## one H2 molecule on free-standing monolayer 1H-MoS2 with two neighbouring S vacancies in the upper face
rev-vdW-DF2 on r2SCAN+rVV10 geometries results
remark: r2SCAN+rVV10 missed its lab check on the few such cases measured; one such state, which may not be the lowest
energy relative to the free gas (dissociated and chemisorbed): -0.71 eV

## one O2 molecule on free-standing graphene with a divacancy whose 4 rim atoms are replaced by N
RPBE-D3(0) on r2SCAN+rVV10 geometries results
remark: r2SCAN+rVV10 missed its lab check on the few such cases measured; the gas bonds to the opening on its way, and may stay there; the molecule splits and forms again on the way; the molecule can also react with the sheet; partly strain, at r2SCAN+rVV10's lattice constant
energy relative to the free gas (at the transition state for passing through): 2.73 eV
barrier to pass through the sheet from its physisorption well: 2.84 eV

## one Ne atom on free-standing monolayer 1H-MoS2 with a vacancy of one Mo and all its six S neighbours
RPBE-D3(0) on r2SCAN+rVV10 geometries results
remark: r2SCAN+rVV10 missed its lab check on the few such cases measured; the empty opening is metastable; partly strain, at r2SCAN+rVV10's lattice constant
energy relative to the free gas (at the transition state for passing through): 0.45 eV
barrier to pass through the sheet from its physisorption well: 0.51 eV